formula & space group & case & functional & mean atomic volume [Å³ per atom] \\
\hline
Al1 P1 S2 Se1 & C2/m & - & HSE06+D3(BJ) & 22.5 \\
scandium gallium aluminum nitride (Sc2GaAlN4) & P4/mmm & pressurized to 7.5 GPa & PET-MAD-S 1.6 (machine-learned potential) & 9.9 \\
CsCl-type cobalt monoaluminide & - & - & DFT-PBEsol & 11.2 \\
Mg-Au-Zn compound MgAuZn2 & P4/mmm & - & HISS & 16.3 \\
cesium potassium telluride (CsKTe) & F-43m & - & DFT-PBEsol & 51.1 \\
Zr-Ag-Cu compound Zr4AgCu & P4/mmm & - & OFR2 & 19.9 \\
InAlGa2P3As & Pm & - & DFT-PBEsol & 22.1 \\
BaPbBO3Br & P3 & -2.4% biaxial strain in the (0001) plane & r2SCAN-L & 22.4 \\
Hg4 Mg1 S1 Te4 & I-4m2 & (001)-plane biaxial strain: +0.75% & DFT-HSE06 & 33.2 \\
Ta-Au compound TaAu & P4/nmm & -2.4% uniaxial deformation along [100] & DFT-PBEsol & 17.1 \\
Ba3GaN3 & P63/m & - & DFT (LDA) & 21.5 \\
LiLa2AuO2Se2 & P-4m2 & - & MACE-MPA-0 (machine-learned potential) & 19.4 \\
W-Rh-Al compound WRh2Al & P4/mmm & - & DFT-HSE06 & 13.7 \\
Bi4As2Se3 & P-3m1 & - & rVV10 & 29.3 \\
TiTaMo2 & F-43m & - & DFT (LDA) & 15.4 \\
CaRu2P2 & I4/mmm & - & PET-OMAD-S (machine-learned potential) & 15.6 \\
RbLiZnF6 & P312 & -0.75% uniaxial strain along [0001] & DFT-PBEsol & 15.4 \\
hafnium titanium boride (HfTiB4) & P6/mmm & - & revTPSS & 9.1 \\
SrInAlGe2 & P3m1 & - & DFT-r2SCAN & 25.0 \\
Se2 Te1 & C2/m & +2% uniaxial deformation along [001] & r2SCAN+D3(BJ) & 28.0 \\
rubidium platinum selenide (Rb2PtSe2) & Immm & - & DFT-PBEsol & 28.5 \\
NbRh5 & Cmmm & -2.4% biaxial strain in the (001) plane & DFT-PBEsol & 13.7 \\
lanthanum nickel germanide (LaNi4Ge) & Cmmm & - & PET-OMat-S (machine-learned potential) & 14.8 \\
Ge2 Ni4 Pd1 Pt3 Si2 & I4mm & - & MACE-MPA-0 (machine-learned potential) & 13.4 \\